Calculated properties

Q: What does HSE03 give for cubic perovskite KSnI₃ (No. 221)?
A: The calculated E_g is 0.63 eV.

Task: estimate the EAM (force field) result for tetragonal CoPd₃ (No. 123) (at 4 GPa).
Answer: cell volume per atom 13.8 Å^3/atom

Q: What does LDA give for Zr2CSi (Pmmn)?
A: The electronic DOS in a window of about ±0.2 eV centered on the Fermi energy is 0.281 states/eV per atom.

Task: estimate the r2SCANh result for zincblende SnC (No. 216).
Answer: calculated lowest direct bandgap 1.575 eV

Q: What does PET-OMat-S+D3(BJ) (machine-learned potential) give for MgZnSe2 (P3m1) (remark: without LO-TO splitting)?
A: The maximum zone-center phonon frequency (no LO-TO splitting) is 297 cm-1.

Q: What does MACE-MPA-0+D3(BJ) (machine-learned potential) give for trigonal Mg₃CdZn₂Te₆ (No. 156)?
A: The Voigt–Reuss–Hill shear modulus is 13.94 GPa, the E_VRH is 37.90 GPa, the elastic constant C11 is 68.05 GPa, the elastic constant C12 is 35.08 GPa, the elastic constant C13 is 30.33 GPa and the elastic constant C33 is 76.12 GPa.

Task: estimate the PBE+U result for pyrophanite (MnTiO₃).
Answer: maximum local spin moment 4.612 Bohr magnetons
When MnTiO3 (R-3) is measured, the ordered moment is 4.55 μB (I, for Mn, neutron diffraction).

Q: What does r2SCAN+rVV10 give for rhombohedral Co₃Cu₃Sn₂ (No. 160)?
A: The magnetic moment is 0.57 Bohr magnetons per atom.